r²SCAN predicts that InGaN2 (space group Pna21) has an electronic dielectric constant of 6.65, a lowest optical phonon frequency at Γ of 102 cm^-1, a highest zone-centre vibrational frequency including the LO shift of 681 cm^-1 and a mean wavenumber of the polar vibrational modes of 462 cm^-1.

r²SCAN predicts that As1 Ge3 Se5 Tl1 (space group P1) has an electronic dielectric constant of 8.88.

PBEsol predicts that S3 Sb2 (space group P21/m) has an electronic dielectric constant of 13.99, a lowest optical phonon frequency at Γ of 48 cm^-1, a highest zone-centre vibrational frequency including the LO shift of 326 cm^-1 and a mean wavenumber of the polar vibrational modes of 70 cm^-1. Experiment gives S3 Sb2 (Pnma) an electronic permittivity of 9.5 (along c, 320 K, infrared reflectance).

r²SCAN predicts that C1 Li1 N1 O1 (space group R3m) has an electronic dielectric constant of 2.45, a lowest optical phonon frequency at Γ of 84 cm^-1, a highest zone-centre vibrational frequency including the LO shift of 2368 cm^-1 and a mean wavenumber of the polar vibrational modes of 153 cm^-1.